[rVV10] monoclinic ordered MoS0.5Se0.5Te (Pm, #6), on the lattice of Ti2SSeTe2: min. optical phonon freq. at Γ (imag. as negative) = 91.89 1/cm
[SevenNet-l3i5 (machine-learned potential)] orthorhombic La3 P1 S2 (Immm, #71): min. optical phonon freq. at Γ (imag. as negative) = 76.73 1/cm
[PBEsol] trigonal ordered PbSi0.25Ge0.75 (P3m1, #156), -1.5% biaxial strain in the (10-10) plane: min. optical phonon freq. at Γ (imag. as negative) = 19.54 1/cm
[PET-MAD-S 1.6 (machine-learned potential)] Ga6P3As2Sb (P-4m2): min. optical phonon freq. at Γ (imag. as negative) = 52.36 1/cm, lattice thermal conductivity at 300 K, averaged over x, y and z = 23.93 W/(m·K), phonon thermal conductivity perpendicular to the c-axis at 300 K = 27.23 W/(m·K), κ_L along the c axis at 300 K = 17.33 W/(m·K), κ_l,avg (300 K, no isotope scattering) = 24.48 W/(m·K)
[PET-OMat-S (machine-learned potential)] monoclinic ordered Sn0.875Ge0.125 (Cm, #8): min. optical phonon freq. at Γ (imag. as negative) = 29.44 1/cm
[PBEsol] tetragonal ordered Sn0.8Ge0.2Te (I4, #79): min. optical phonon freq. at Γ (imag. as negative) = 28.57 1/cm, lattice thermal conductivity at 300 K, averaged over x, y and z = 1.886 W/(m·K), phonon thermal conductivity perpendicular to the c-axis at 300 K = 1.862 W/(m·K), κ_L along the c axis at 300 K = 1.933 W/(m·K), κ_l,avg (300 K, no isotope scattering) = 1.899 W/(m·K)
[PBEsol] cubic Co3 Ni1 (Pm-3m, #221), at 3 GPa: min. optical phonon freq. at Γ (imag. as negative) = 189.2 1/cm
[PBEsol] α-quartz SiO2: min. optical phonon freq. at Γ (imag. as negative) = 119.4 1/cm